DFT results

formula	symmetry	case	theory	conduction band minimum below the vacuum level [eV]
ordered In0.25Al0.75P	Cm, monoclinic	(010) surface, 7.9 Å film	HISS	3.5
Hg2CdMgTe4	R3m, rhombohedral	(11-20) surface, 11.5 Å film	HSE	4.0
GaCuTe2	-	(110) thin film, about 8 Å thick, with Se for the outermost Te	LDA	4.1
RuRbF6	-	(11-20) thin film, about 8 Å thick, with Br for the outermost F	r²SCAN	6.2
Li2KSbSe4	I-42m, tetragonal	(100) surface, 7.0 Å film	HSE12	3.5
GaHgSbTe	R3m, rhombohedral	(11-20) surface, 8.9 Å film	MS0	4.1
SnHf2Se6	-	substitutional vanadium on the Sn site in a sheet, 1 in 4	LDA	6.0
CuBaAs	I41md, tetragonal	(110) surface, 6.2 Å film	rev-vdW-DF2	2.8